{"formula": "LaBC5", "sg": "Pm", "xc": "r2SCAN meta-GGA", "formation energy from the elements [eV per atom]": -0.13}
{"formula": "triclinic CoFe3O6", "sg": "P-1", "xc": "r2SCAN+U", "volume per atom [Å3/atom]": 10.1}
{"formula": "triclinic KWSbO6", "sg": "P1", "xc": "r2SCAN meta-GGA", "calculated bandgap [eV]": 1.99}
{"formula": "HgCdAsI", "sg": "P2/m", "xc": "r2SCAN+rVV10", "formation energy from the elements [eV per atom]": -0.30}
{"formula": "H6Si5O7", "sg": "C2", "xc": "DFT (PBE)", "formation energy from the elements [eV per atom]": -1.60}
{"formula": "orthorhombic KVF4", "sg": "Pnma", "xc": "r2SCAN+U", "volume per atom [Å3/atom]": 15.0}
{"formula": "orthorhombic GdTiNbN4", "sg": "Cmc2_1", "xc": "r2SCAN meta-GGA", "elastic shear modulus [GPa]": 116, "Young's modulus E [GPa]": 294}
{"formula": "orthorhombic molybdenum ferrite", "sg": "Pma2", "expt.": "Fe2MoO4 (inverse spinel, Fd-3m): saturation moment per atom 0.0257 μB (0 K)", "xc": "r2SCAN meta-GGA", "net magnetic moment μ [μB per atom]": 0.02}
{"formula": "Ni2F7", "sg": "Imma", "xc": "r2SCAN+U", "crystallographic density Dx [g/cm^3]": 3.81, "ΔE vs. competing phases [meV/atom]": 63, "electronic density of states at the Fermi level N(EF) [per eV per atom]": 0.55}
{"formula": "tetragonal URu2Rh", "sg": "P4/mmm", "xc": "r2SCAN meta-GGA", "volume per atom [Å3/atom]": 15.7}
{"formula": "tetragonal NaTmMg2Pb4", "sg": "I4/mmm", "xc": "r2SCAN meta-GGA", "formation energy from the elements [eV per atom]": -0.27}
{"formula": "trigonal SrZrCl6", "sg": "P-31c", "expt.": "SrZrCl6 (phase not stated): density 3.05 g/cm³ (298 K)", "xc": "r2SCAN meta-GGA", "crystallographic density Dx [g/cm^3]": 2.47, "cohesive energy (E_coh) [eV per atom]": 4.28}
{"formula": "orthorhombic WNF3", "sg": "Imm2", "xc": "r2SCAN+U+rVV10", "net magnetic moment μ [μB per atom]": 0.00}
{"formula": "Nb2P5", "sg": "C2/m", "xc": "r2SCAN meta-GGA", "volume per atom [Å3/atom]": 16.1}
{"formula": "tetragonal BaIn4Te3", "sg": "I4/mcm", "xc": "r2SCAN+rVV10", "crystallographic density Dx [g/cm^3]": 6.15, "ΔE vs. competing phases [meV/atom]": 128, "cohesive energy (E_coh) [eV per atom]": 3.16, "electronic density of states at the Fermi level N(EF) [per eV per atom]": 0.04}
{"formula": "triclinic Li3Mn2(PO4)3", "sg": "P-1", "xc": "r2SCAN+U", "volume per atom [Å3/atom]": 11.3}
{"formula": "cubic Mn3Si2B3O12", "sg": "Ia-3d", "xc": "r2SCAN+U", "formation energy from the elements [eV per atom]": -2.47}
{"formula": "La3V4O12", "sg": "Im-3", "xc": "DFT (PBE)", "crystallographic density Dx [g/cm^3]": 5.91, "cohesive energy (E_coh) [eV per atom]": 6.62, "electronic density of states at the Fermi level N(EF) [per eV per atom]": 0.34}
{"formula": "orthorhombic CuNbS3", "sg": "Pnma", "xc": "r2SCAN meta-GGA", "formation energy from the elements [eV per atom]": -0.86}
{"formula": "NpFeB4", "sg": "Pbam", "xc": "r2SCAN meta-GGA", "formation energy from the elements [eV per atom]": -0.52}
{"formula": "tetragonal K2MgH4", "sg": "I4/mmm", "xc": "an optimally tuned hybrid (PBE-based)", "calculated lowest direct band gap minus fundamental band gap from the optimally tuned hybrid [eV]": 0.42, "tuned amount of Fock exchange in the short range [%]": 44.2, "mean-square spread of the Wannier orbital chosen for optimal tuning [Å²]": 1.69}
{"formula": "monoclinic Cs2FeSiO4", "sg": "Pc", "xc": "r2SCAN+U", "calculated minimum vertical gap between the valence and conduction bands [eV]": 3.05}
{"formula": "FeTcO3", "sg": "P-1", "xc": "r2SCAN+U", "maximum local magnetic moment [Bohr magnetons]": 3.35, "μ_0M_s [T]": 0.00, "energetic preference for ferromagnetism over the lowest-lying alternative ordering [meV per magnetic atom]": -133}
{"formula": "orthorhombic scandium disilicide", "sg": "Cmcm", "xc": "r2SCAN meta-GGA", "net magnetic moment μ [μB per atom]": 0.00}